Calculated properties

Crystal; Symmetry; System; Theory; Remark; Result
Sc2InGaO6; P-3m1; (10-10) slab, 8.7 Å thick; GGA-PBEsol; -; E_surf 0.91 J/m2
TaSiC2; R3m; (11-20) slab, 8.0 Å thick; GGA-PBE; -; N(E) within ~0.2 eV of E_F 0.243 states/eV per atom
lithium metathioborate; I-42d; -; PET-OMAD-S (machine-learned potential); -; "Hill shear modulus 40.84 GPa; Hill Young's modulus E_H 102.5 GPa; single-crystal elastic constant C11 138.7 GPa; single-crystal elastic constant C12 32.56 GPa; single-crystal elastic constant C13 53.09 GPa; single-crystal elastic constant C33 83.04 GPa"
MgCuSn; F-43m; (110) surface, 10.9 Å film; DFT-LDA; doubtful; N(E) within ~0.2 eV of E_F 0.321 states/eV per atom